Calculated properties

Q: What does r2SCAN+rVV10 give for FeCl3 [Cm, monoclinic]?
A: The formation energy is -1.11 eV/atom.
In the lab, FeCl3 (trigonal, R-3) shows a formation enthalpy of -397 kJ/mol, or -1.03 eV/atom.

Q: What does r2SCAN+U give for VNaK3Br6 [R-3m, rhombohedral]?
A: The largest atomic moment is 2.60 μB, the magnetisation is 0.00 T and the lead of parallel spins over the best other order is -1 meV per magnetic atom.

Task: estimate the r2SCAN result for marcasite-type OsP2.
Answer: formation energy -0.61 eV/atom
As measured, OsP2 (Pnnm) has a formation enthalpy of -0.477 eV/atom (298 K).

Task: estimate the r2SCAN result for NiCr3Sr2As4 [C2/m, monoclinic].
Answer: volume 20.2 Å³/atom